an O vacancy with added 2 H near the interface of monoclinic HfO2(001) on amorphous SiO2, 6.2 Å into the amorphous SiO2 from interface 1 by r2SCAN meta-GGA (remark: one site in one model; the passivant doesn't stay bonded at the defect; this method missed its lab check) → length of the O-H bond, charge +4 0.999 angstrom, ν̃_harm(O-H), charge state +4 3136 1/cm, anharmonic ν(O-H), q = +4 2785 1/cm, harmonic O-D stretch wavenumber at charge state +4 2283 1/cm, anharmonically corrected O-D stretch wavenumber for charge state +4 2101 1/cm
Ga dangling bond (backed by two As and one O) with added OH near the interface of Al2O3 on cation-terminated In0.5Ga0.5As(001), within In0.5Ga0.5As at 0.3 Å from interface 2, formed by Al2O3 and the lower In0.5Ga0.5As(001) surface ending in a cation plane by r2SCAN meta-GGA (remark: one site in one model; the passivant also bonds to other atoms; this method missed its lab check) → length of the O-H bond, charge 0 0.964 angstrom, ν̃_harm(O-H), charge state 0 3773 1/cm, anharmonic ν(O-H), q = 0 3599 1/cm, harmonic O-D stretch wavenumber at charge state 0 2747 1/cm, anharmonically corrected O-D stretch wavenumber for charge state 0 2654 1/cm